First-principles data

Formula	Symmetry	Functional	Calculated energy band gap [eV]
orthorhombic Mg2OS	Pmmn	mTASK	5.6